Simulation summary

RPBE//r2SCAN+rVV10 run on clean Si(001)-(2×1) under +3.0% biaxial strain, reaction C (adatom) + Si (top layer) → C (top layer) + Si (adatom) (incorporation of an adatom), surface cell area 2.51 nm² (remark: not checked against measurements) finished: incorporation energy (negative if favourable) = -0.57 eV
RPBE//r2SCAN+rVV10 run on bare GaN(10-10), reaction Be (adatom) + Ga (top layer) → Be (top layer) + Ga (adatom) (incorporation of an adatom), surface cell area 1.32 nm² (remark: not checked against measurements) finished: incorporation energy (negative if favourable) = -2.25 eV
rev-vdW-DF2//r2SCAN+rVV10 run on bare GaAs(110), reaction In (adatom) + Ga (top layer) → In (top layer) + Ga (adatom) (incorporation of an adatom), surface cell area 1.35 nm² (remark: not checked against measurements) finished: incorporation energy (negative if favourable) = 0.40 eV
rev-vdW-DF2//r2SCAN+rVV10 run on bare GaN(10-10), reaction Al (adatom) + Ga (top layer) → Al (top layer) + Ga (adatom) (incorporation of an adatom), surface cell area 1.32 nm² (remark: not checked against measurements) finished: incorporation energy (negative if favourable) = -1.73 eV
rev-vdW-DF2//r2SCAN+rVV10 run on bare GaN(11-20), reaction Sc (adatom) + Ga (top layer) → Sc (top layer) + Ga (adatom) (incorporation of an adatom), surface cell area 1.14 nm² (remark: not checked against measurements; includes a rearrangement of the surface) finished: incorporation energy (negative if favourable) = -2.07 eV
rev-vdW-DF2//r2SCAN+rVV10 run on clean Si(001)-2×1, with its top layer of As, reaction Sn (adatom) + As (top layer) → Sn (top layer) + As (adatom) (incorporation of an adatom), 2.36 nm² cell (remark: not checked against measurements) finished: incorporation energy (negative if favourable) = 1.06 eV
r2SCAN+rVV10 run on clean Si(001)-2×1, strained by +1.5% in its plane, reaction Sn (adatom) + Si (top layer) → Sn (top layer) + Si (adatom) (incorporation of an adatom), 2.44 nm² cell (remark: not checked against measurements) finished: incorporation energy (negative if favourable) = 0.17 eV
rev-vdW-DF2//r2SCAN+rVV10 run on clean Si(001)-(2×1) under +1.5% biaxial strain, reaction S (adatom) + Si (top layer) → S (top layer) + Si (adatom) (incorporation of an adatom), surface cell area 2.44 nm² (remark: not checked against measurements) finished: incorporation energy (negative if favourable) = 0.65 eV
rev-vdW-DF2//r2SCAN+rVV10 run on clean Si(001)-(2×1) under −3.0% biaxial strain, reaction Al (adatom) + Si (top layer) → Al (top layer) + Si (adatom) (incorporation of an adatom), surface cell area 2.22 nm² (remark: not checked against measurements; includes a rearrangement of the surface) finished: incorporation energy (negative if favourable) = 0.08 eV
rev-vdW-DF2//r2SCAN+rVV10 run on bare germanium (001) wafer surface, 2×1 reconstructed, reaction Al (adatom) + Ge (top layer) → Al (top layer) + Ge (adatom) (incorporation of an adatom), surface cell area 2.56 nm² (remark: not checked against measurements) finished: incorporation energy (negative if favourable) = -0.15 eV
RPBE//r2SCAN+rVV10 run on bare GaAs(110), reaction Si (adatom) + Ga (top layer) → Si (top layer) + Ga (adatom) (incorporation of an adatom), surface cell area 1.35 nm² (remark: not checked against measurements) finished: incorporation energy (negative if favourable) = -0.96 eV
rev-vdW-DF2//r2SCAN+rVV10 run on bare AlAs(110), reaction Ga (adatom) + Al (top layer) → Ga (top layer) + Al (adatom) (incorporation of an adatom), surface cell area 1.36 nm² (remark: not checked against measurements; includes a rearrangement of the surface) finished: incorporation energy (negative if favourable) = 0.72 eV